PBE against the same structure run on TaON in No. 11, compare: structure finished: E_PBE − E_PBE(lower structure in the trial's report) = 69 meV atom⁻¹